Computed values

amorphous SiO2 with 4.1 × 10¹⁴ F atoms/cm², etch step (*O)2SiF2 + CF3(g) → (*O)SiF2• + *OCF3 (CF3• breaking the Si-O back bond, from the O side), site with one Si having initial d(Si–F) = 1.56, 1.58 Å and d(Si–O) = 1.60, 1.61 Å, breaking the 1.61 Å bond, cell area 1.45 nm² | r2SCAN+rVV10 (remark: one patch of a glass that a learned potential made; one site of one small amorphous model; the surface is metastable, as it has a lower form) | transition-state shift in the cell's outward dipole moment, referenced to the surface before the step: 0.15 e Å | out-of-plane dipole change per cell with the reaction products still adsorbed (relative to the surface before reaction, positive outwards): -0.06 e Å
monoclinic HfO2 (space group P21/c), Ba on Hf's site next to interstitial H, in its lowest form at each charge | DD-r2SCAN (remark: not checked against measurements) | defect relaxation volume in charge state -1 at EF = E_VBM: 19.6 Å³ | trace of the relaxation volume tensor for q = -1, EF at the CBM: 18.3 Å³ | dΔE_f/dε for (001) in-plane biaxial strain (positive in tension), q = -1, εF = 0 at the VBM: -456 meV/% | strain derivative of the defect formation energy under uniaxial tension along [100], charge state -1, Fermi level at the VBM: -172 meV/%